First-principles data

α-cristobalite SiO2(101) with 4.9 single silanols per nm², reaction O-AlEt2* + H2O2 → O-AlEt(OOH)* + C2H6 (co-reactant's ligand exchange; following O-H* + AlEt3 → O-AlEt2* + C2H6; the grafted Al is bonded to one O and one OH of the surface), 1.63 nm² cell by r2SCAN+rVV10 (remark: not checked against measurements; includes a rearrangement of the surface) -> initial-state adsorption energy ΔE_ads (negative if energetically favourable) -0.94 eV